Formula	Space group	Case	Theory	Remark	Smallest-magnitude principal value of the ²⁹Si hyperfine tensor [MHz]	Middle principal silicon-29 HFC value by magnitude [MHz]	Silicon-29 hyperfine interaction along the principal axis of strongest coupling [MHz]
ZrSiO4	I41/amd	N on O's site next to N on O's site, charge +1, spin 1/2, about C1 symmetry, nucleus: Si with 3 O at 1.62 Å and 1 N at 1.77 Å, 2.57 Å from the atom with the most spin	HSE06	a lower, rearranged state exists; the isotropic part lacks core polarization	-57.4	-58.2	-78.4